DFT results

## amorphous In2O3, H on metal at an O vacancy holding two H (charge 0)
r²SCAN results
remark: such values missed their lab check, which had only other elements; a learned potential made the glass; some sites aren't minima in HSE06; some sites include a lasting rearrangement of the glass
size of the quadrupole coupling C_Q of ²H (mean over 14 sites): 0.050 MHz
size of the quadrupole coupling C_Q of ²H (lowest of 14 sites): 0.020 MHz
size of the quadrupole coupling C_Q of ²H (highest of 14 sites): 0.068 MHz
scatter (1σ) of the size of the quadrupole coupling C_Q of ²H (over 14 sites): 0.012 MHz
size of the quadrupole coupling C_Q of ²H (mean over the 8 sites where it's bonded to 2 In): 0.054 MHz
size of the quadrupole coupling C_Q of ²H (mean over the 4 sites where it's bonded to 3 In): 0.039 MHz

## a-Ga-Zn-O (cation ratio Ga:Zn = 2:1), Zn atom (bonded to 4 O; 3.15 Å from the defect) at interstitial H (charge +1; as a hydroxyl; nearest metals Ga at 2.4 Å, Ga at 2.6 Å, Zn at 2.6 Å, Ga at 2.6 Å and Zn at 3.2 Å)
HSE06 on r²SCAN geometries results
remark: such values missed their lab check; a learned potential made the glass
quadrupole coupling C_Q of ⁶⁷Zn: 13.6 MHz

## hydroxylated anatase TiO2(001), with 4.7 terminal OH per nm², reaction OH* + AcOH → OAc* + H2O (surface group's replacement), 1.28 nm² cell
HSE06-D3(BJ)//r²SCAN+rVV10 results
remark: not checked against measurements; a higher saddle may lie on the way; the saddle covers only a later part of the step
activation barrier (from the adsorbed state): 0.37 eV
transition-state energy (relative to the separated reactants): -0.59 eV
overall barrier (largest rise from any state to a later one, desorption included): 1.01 eV

## gaseous Zr(OMe)4(PH3), name: tetramethoxo(phosphine)zirconium
ωB97M-V without VV10//ωB97X-D3(BJ) results
remark: not checked against measurements
mean static electronic polarizability: 21.3 Å³

## Ge–O bond cleavage in Ge(OH)-OGeOH (a cluster model of GeO) by HF together with H3O⁺ in aqueous solution, associative reaction path, 1 M etchant as a preformed complex, 3 added explicit waters
ωB97M-V/C-PCM//B3LYP-D4 results
remark: this method missed its lab check
Gibbs energy of the first intermediate relative to the separated reactants (adduct, 25 °C): -25.6 kJ/mol
Gibbs energy of the second transition state relative to the separated reactants (Ge-F forms, Ge-O breaks and H transfer, 25 °C): -1.5 kJ/mol
Gibbs energy of the second intermediate relative to the separated reactants (adduct, 25 °C): -37.3 kJ/mol
Gibbs energy of the third intermediate relative to the separated reactants (adduct, 25 °C): -49.2 kJ/mol
Gibbs energy of the fourth transition state relative to the separated reactants (Ge-O forms and Ge-O breaks, 25 °C): -32.9 kJ/mol
Gibbs energy of the product complex relative to the separated reactants (25 °C): -43.8 kJ/mol

## hydroxyl-terminated monoclinic HfO2 (-111) (terminal OH: 2.3 nm⁻², bridging OH: 2.3 nm⁻², H2O: 2.3 nm⁻²), surface O atom (bonded to O and 3 Hf; 2.4 Å below the adsorbate-free surface's top heavy atom; one of 2 alike) beside reacted F2 (split into 2 × F (on Hf)), adsorption density 0.76 nm⁻²
HSE06 ΔSCF on r²SCAN+rVV10 geometries results
remark: its lab check passed, but had no case like this; other products may be lower; less sure, as electrons probably drifted into a level that the hole pulls down
core-level O 1s binding energy (from the vacuum level of the adsorbate-free surface, calibrated to one measured line): 537.09 eV
core-level O 1s binding-energy shift (relative to the substrate's own line): 2.37 eV

## bare (0001) surface of β-Si3N4 in a reconstructed form, one impact of a neutral 75 eV Ar atom, perpendicular impact aimed 0.1 Å from the highest Si atom, trajectory 0.10 Å from an Si lying 0.6 Å below the top and 1.66 Å from an N at the top, slab temperature 0 K
r²SCAN molecular dynamics results
remark: the slab is thin for this impact; one trajectory, not a mean
kinetic energy of the atoms that stay (at the run's end, after 278 fs): 6.66 eV
gain in potential energy (at the run's end, after 278 fs): 18.31 eV
energy carried off by the damping that stands for the surrounding solid (at the run's end, after 278 fs): 47.99 eV

## ionization equilibrium [Pd(C3H3O4)(H2O)3]⁺ ⇌ H⁺ + [Pd(C3H2O4)(H2O)2] + H2O in aqueous media, ligand, in any protonation state: malonate
ωB97M-V/C-PCM//B3LYP-D4 with no outer waters and a literature proton hydration energy results
remark: the same calculation in ωB97M-V/SMD missed its lab check
pKa at 25 °C: -6.3

## amorphous In-Ga-Zn oxide (In:Ga:Zn = 1:3:6), In atom (neighbours O at 2.09, 2.09, 2.16, 2.24, 2.24 and 2.29 Å; nearest metal Ga at 3.02 Å; 4.97 Å from the defect) at an O vacancy with one H 2.3 Å away (charge 0; as H on metal; the missing O was bonded to 1 Ga and 2 Zn; the metals nearest to the vacant site are Ga at 1.7 Å, Zn at 1.8 Å, Zn at 2.2 Å, Zn at 2.6 Å and Ga at 3.2 Å)
r²SCAN results
remark: not checked against measurements; a learned potential made the glass; this method's Ga and In couplings were 30 to 70% too small in two measured radicals; the isotropic part lacks core polarization; this form is never the stable one in HSE06
isotropic ¹¹⁵In hyperfine coupling: 101 MHz
principal ¹¹⁵In hyperfine value (smallest in size): 99.0 MHz
principal ¹¹⁵In hyperfine value (middle in size): 99.0 MHz
principal ¹¹⁵In hyperfine value (largest in size): 107 MHz

## CCH2CH2CCCHCHC adsorbed on Ir(111) precovered with 3.9 N per nm², 1.03 nm² cell
optB88-vdW//rev-vdW-DF2 results
remark: the same calculation in rev-vdW-DF2 missed its lab check on clean surfaces
formation energy (against CH4(g) and H2(g)): 8.17 eV
change in adsorption energy from the clean surface (positive if weaker): 1.25 eV

## amorphous In-Ga-Zn oxide (In:Ga:Zn = 1:2:1), O atom (bonded to 3 Ga; 3.68 Å from the defect) at an O vacancy with one H 3.9 Å away (charge -1; as H on metal; the missing O was bonded to 1 In, 2 Ga and 1 Zn; the metals nearest to the vacant site are Ga at 1.8 Å, In at 2.0 Å, In at 2.2 Å, Zn at 2.5 Å and In at 3.2 Å)
LAK on r²SCAN geometries results
remark: such values missed their lab check; a learned potential made the glass; the structure isn't a minimum in HSE06; metals trap two of the electrons, and in HSE06 such forms are almost never as stable as charge +1
quadrupole coupling C_Q of ¹⁷O: 4.96 MHz

## missing O atom with H added, near the boundary of amorphous ZrO2 on amorphous Al2O3, 0.9 Å into the a-Al2O3 from interface 1
HISS results
remark: one site in one model; includes a wider rearrangement of the stack; a nearby site is lower; a lower state of another sort isn't counted; not checked against measurements
binding energy (positive if bound) relative to a free H atom (charge +1 before and after): 3.74 eV

## gas-phase reaction VI4 + NH3 → VI3(NH2) + HI
PBE0-D3(BJ) results
remark: not checked against measurements
reaction entropy at 298 K and 1 bar: 20 J/(mol K)

## fluorine-on-oxygen substitutional defect in InGaZnO4 (amorphous), threefold O site in the pristine host, with Ga at 1.82 Å, Zn at 2.01 Å and In at 2.11 Å
DD-PBE0 results
remark: a learned potential made the glass; not checked against measurements; one site in one model; one of its charges may have a lower form; the ion has left its site, so it's more like an interstitial near a neutral vacancy; includes a lasting rearrangement of the glass
transition level below conduction band (+1/-1): -0.01 eV

## CuAu-I ordered In0.5Ga0.5As [P-4m2], zinc at the gallium position adjacent to sulfur at the arsenic position, ordered phase of the alloy, minimum-energy defect configuration at each q
HSE06 results
remark: not checked against measurements
change in formation energy at a hydrostatic volume change of -1.5% (charge 0): -27 meV
change in formation energy at a hydrostatic volume change of +1.5% (charge 0): 24 meV
change in formation energy at -2% biaxial strain in the (001) plane (charge 0): -27 meV
change in formation energy at +2% biaxial strain in the (001) plane (charge 0): 8 meV
change in formation energy at -1% strain under uniaxial stress along [100] of the tetragonal cell in the most favourable orientation (charge 0): -10 meV
change in formation energy at +1% strain under uniaxial stress along [100] of the tetragonal cell in the most favourable orientation (charge 0): -2 meV

## transition structure for formation of WH2(O)F2 and SiH3F via gas-phase ligand exchange of WH(O)F3 with SiH4, singlet PES
ωB97X-V results
Si-F distance (forming bond): 1.98 Å
Si-F Mayer bond order (forming bond): 0.44

## Al(dmap)I adsorbed on Al-terminated NiAl(100), dmap: 1-dimethylamino-2-propoxide
r²SCAN+rVV10//rev-vdW-DF2 results
remark: the same calculation in rev-vdW-DF2 missed its lab check; some starts fell apart, so it may be short-lived
formation energy (against Al(s), CH4(g), H2O(g), NH3(g), HI(g) and H2(g)): 0.11 eV

## clean Ti(0001), ordered monolayer of the phosphonic acid C8H19O3P (R-PO(OH)2 → RPO3H* + ½ H2, R = octyl), 3.85 molecules/nm², 2 per cell
rev-vdW-DF2 results
remark: not checked against measurements; r2SCAN+rVV10's magnetism here may be an artefact
work function of the uncoated surface: 4.59 eV

## reaction AlH3(N(CH3)3)* → AlH2(N(CH3)3)* + H* on Al-terminated RuAl(100) precovered with 5.6 Cl per nm², slab area 1.07 × 10⁻¹⁴ cm² per cell
rev-vdW-DF2 results
remark: this method missed its lab check on clean surfaces' barriers; the search may have missed a lower arrangement of the layer; any barrier to entering the layer is left out
energy of the transition state relative to the gas-phase reactant: -2.57 eV

## GaAs, hydrogen in an interstitial position adjacent to selenium at the arsenic position, spin magnetic moments of 0 and 1 μB in charge states +2 and +1, respectively, metastable in charge state +1
HISS results
remark: one charge is never the lowest (negative U); the pair isn't bound at some charges; from an extrapolated curve; such barriers missed their lab check, and real ones can be far lower
classical capture barrier from the configuration-coordinate curves (electron capture at charge +2): 0.06 eV

## hydroxylated monoclinic ZrO2(-111), with 4.5 bridging OH per nm², C atom (bonded to H, O and C, and to O of the surface) of intact adsorbed butanal, coverage 0.75 per nm²
PBEsol ΔSCF on r²SCAN+rVV10 geometries results
remark: its lab check passed, but had no case like this; a bond of the surface opens
core-level C 1s binding energy (from the vacuum level of the adsorbate-free surface, calibrated to one measured line): 292.26 eV

## alpha-Al2O3, hafnium at the aluminum position adjacent to germanium at the aluminum position, charge +1, spin 1/2, about C3 symmetry, nucleus: Hf with 6 O at 2.03 to 2.06 Å, part of the defect, 2.78 Å from the atom with the most spin
DD-PBE0 on HSE06 geometries results
remark: this charge is never the stable one
net spin on the atom (in its Voronoi cell): 0.021 electrons

## 4H-SiC, carbon-site vacancy adjacent to sulfur at the carbon position, hh configuration (hexagonal C site + hexagonal C site), total magnetic moment 1 μB for q = +1 and 0 μB for q = 0
r²SCAN results
remark: such values missed their lab check
emission width at 0 K (electron capture at charge +1): 0.38 eV
emission width at 0 K (hole capture at charge 0): 0.35 eV

## bare Rh(111), ordered monolayer of the sulfonic acid C6H6O3S (R-SO3H → RSO3* + ½ H2, R = phenyl), 4.6 molecules per nm², 2 per cell
rev-vdW-DF2 results
remark: not checked against measurements
reaction energy per molecule (from the uncoated surface and the gas, negative if favourable): -1.43 eV
reaction energy per area (from the uncoated surface and the gas, negative if favourable): -6.6 eV/nm²
work function of the uncoated surface: 5.46 eV